First-principles data

MoCuAl4 in #123 was studied in GGA-PBEsol (remark: without LO-TO splitting), where its top optical phonon equals 330 cm⁻¹. Within PET-MAD-S 1.6 (machine-learned potential), a neutral vacant Au site (VAu) (site 5 of 7) in Au13Cu3 in #38 (32-atom supercell, Au-rich conditions) is found to have a defect formation energy of 0.73 eV. a (11-20)-oriented InAsF6 surface in #148 (slab thickness = 11.4 Å) was studied in HSE, where its electron affinity equals 3.34 eV. Sn substituting for In (SnIn) (next to 2 As and 2 P) in ordered InP0.4As0.4Sb0.2 in #8 (1/15 substitution) was studied in HSE (remark: doubtful: it includes the strain energy of another functional's geometry), where its substitution energy equals 1.36 eV. Within r²SCAN, LaPt2SnP in #67 is found to have a lattice constant a of 6.377 Å, a lattice constant b of 6.381 Å and a lattice constant c of 10.06 Å. a (100)-oriented Cs3PtO4 surface in #139 (slab thickness = 16.8 Å) was studied in SOGGA, where its work function equals 4.08 eV. Within DSH, a neutral O interstitial defect (O(i)) in Rb3PoH in #166 (35 atoms/cell) is found to have a calculated widest gap near the Fermi level of 2.969 eV and a calculated gap between filled and empty levels of 2.969 eV. Within HSE, Mn3Fe8Si5 in Pm-3m is found to have a density of states within about 0.4 eV of the Fermi level of 0.222 states/eV per atom, a spin polarisation near the Fermi level of 66.56 % and a largest spin moment on one atom of 3.463 μB. Pt substituting for Cu (PtCu) in ZrCuGe in #129 (1/8 substitution) was studied in r2SCAN+rVV10, where its substitution energy equals -0.85 eV. Within DFT-LDA, a neutral Hg-on-Cd antisite defect (HgCd) (site 4 of 4) in ordered Mg0.125Cd0.5Hg0.375S in #156 (48 atoms/cell) is found to have a calculated gap between filled and empty levels of 0.196 eV. Within PET-OMAD-S (machine-learned potential), Ca4AgCuN2 in #38 is found to have an energy of formation of -0.59 eV per atom. Within HSE, Mo substituting for Ge (MoGe) (site 2 of 3) in triclinic CaGe2O5 (1/12 substitution) is found to have a substitution energy of -0.45 eV. An isolated sheet of Pt3TeS2Se3 was studied in MGGAC (remark: doubtful), where its electron affinity equals 4.35 eV. Within HISS, W substituting for Mo (WMo) (8-fold site) in a sheet of MoSTe (1/12 substitution) is found to have a calculated widest gap near the Fermi level of 1.805 eV and a calculated gap between filled and empty levels of 1.805 eV. Within SCAN+rVV10, Ga substituting for Cd (GaCd) (site 1 of 5) in Cd5ZnS5Te in #156 (1/20 substitution) (remark: doubtful: the moment doesn't fit the electron count, so bands are partly filled on this k-mesh) is found to have a net spin moment of the cell of 0.556 μB and a largest spin moment on one atom of 0.098 μB. A neutral Rh-on-Ni antisite defect (RhNi) in Mg4Rh3Ni in #166 (32 atoms/cell) was studied in r²SCAN, where its mean outward shift of the defect site's first shell of neighbours equals 0.000 Å and its largest shift of a host atom equals 0.028 Å.